First-principles data

1. CH3C(CH2)O adsorbed on the Ru(10-15) surface: rev-vdW-DF2 d(C_ads–Ru_surf), shortest 2.19 Å, d(O_ads–Ru_surf), shortest 1.97 Å, d_max(C-H) within the adsorbate 1.10 Å, longest carbon-carbon bond length in the adsorbate 1.50 Å, intramolecular C–O bond length of the adsorbed species 1.34 Å